electron-impact ion-pair formation from gas-phase Ir(NH3) giving NH3⁺ + Ir⁻; r2SCAN-D4//ωB97X-D3(BJ) (remark: not checked against measurements); thermodynamic threshold energy at 0 K: 9.37 eV
the gas-phase dissociative electron attachment e⁻ + GeMe(NMe2) → Ge(NMe2)⁻ + CH3; ωB97M-V//ωB97X-D3(BJ) (remark: not checked against measurements; a ground state's spin is unsure); thermodynamic threshold energy at 0 K: 2.45 eV
dissociative electron ionisation of an isolated BH2 molecule giving neutral BH, H⁺ and 2 outgoing electrons; B2GP-PLYP-D3(BJ)//ωB97X-D3(BJ) (remark: not checked against measurements); thermodynamic threshold energy at 0 K: 17.18 eV
RuH(PF3)2⁺ + PF3 + 2e⁻ channel in electron ionization of gas-phase RuH(PF3)3; r2SCAN-D4//ωB97X-D3(BJ) (remark: not checked against measurements); thermodynamic threshold energy at 0 K: 8.90 eV
I atom elimination from GeFI2 upon gas-phase electron capture to leave the GeFI⁻ anion; ωB97M-V//ωB97X-D3(BJ) (remark: not checked against measurements); thermodynamic threshold energy at 0 K: -0.69 eV
gas-phase dissociative ionization e⁻ + nacnac → CH3NC(CH3)CHCCH3⁺ (rearranged) + NMe + 2 e⁻, parent molecule: the neutral radical of the N,N'-dimethyl-2,4-pentanediiminato ligand; PBE0-D3(BJ)//ωB97X-D3(BJ) (remark: not checked against measurements); thermodynamic threshold energy at 0 K: 9.19 eV
gas-phase dissociative electron attachment e⁻ + BMe2(NSi2H6) → BMe2 + NSi2H6⁻; B2GP-PLYP-D3(BJ)//ωB97X-D3(BJ) (remark: not checked against measurements); thermodynamic threshold energy at 0 K: 2.82 eV
the gas-phase dissociative ionization e⁻ + CH2OMe → OCH3 + CH2⁺ + 2 e⁻, parent molecule: methoxymethyl radical; r2SCAN-D4//ωB97X-D3(BJ) (remark: not checked against measurements); thermodynamic threshold energy at 0 K: 14.50 eV
gas-phase ion-pair formation e⁻ + Ru(C2Me2)(CO)4 → Ru(C2Me2)(CO)3⁻ + CO⁺ + e⁻, C2Me2: 2-butyne; r2SCAN-D4//ωB97X-D3(BJ) (remark: not checked against measurements); thermodynamic threshold energy at 0 K: 13.40 eV
the gas-phase ion-pair formation e⁻ + GaCl2(OH2) → GaCl(OH2)⁺ + Cl⁻ + e⁻; B2GP-PLYP-D3(BJ)//ωB97X-D3(BJ) (remark: not checked against measurements); thermodynamic threshold energy at 0 K: 7.36 eV
gas-phase dissociative ionization e⁻ + MgCl(NMe2) → MgCl + NMe2⁺ + 2 e⁻; CCSD(T)//ωB97X-D3(BJ) (remark: not checked against measurements; a ground state's spin is unsure; the ion is taken intact, though it has a lower isomer); thermodynamic threshold energy at 0 K: 11.88 eV
Cl atom elimination from PCl2(NCO) upon gas-phase electron capture to leave the PCl(NCO)⁻ anion; ωB97M-V//ωB97X-D3(BJ) (remark: not checked against measurements); thermodynamic threshold energy at 0 K: 1.65 eV
dissociative electron ionisation of an isolated WSF4 molecule giving neutral WF4, S⁺ and 2 outgoing electrons; r2SCAN-D4//ωB97X-D3(BJ) (remark: not checked against measurements); thermodynamic threshold energy at 0 K: 15.70 eV
polar dissociation of an isolated InCl2(NH3) molecule to InCl2⁻ and NH3⁺ by electron impact; CCSD(T)//ωB97X-D3(BJ) (remark: not checked against measurements); thermodynamic threshold energy at 0 K: 7.67 eV
gas-phase dissociative electron attachment e⁻ + GeH3(NMe2) → GeH3⁻ + NMe2; r2SCAN-D4//ωB97X-D3(BJ) (remark: not checked against measurements); thermodynamic threshold energy at 0 K: 1.15 eV
SiFClBr⁺ formation from gas-phase SiFClBrI (e⁻ + SiFClBrI → SiFClBr⁺ + I + 2e⁻); CCSD(T)//ωB97X-D3(BJ) (remark: not checked against measurements); thermodynamic threshold energy at 0 K: 11.12 eV